[HSE12s] Ti4In2C in I41/amd: electronic DOS in a window of about ±0.4 eV centered on the Fermi energy = 0.579 states/eV per atom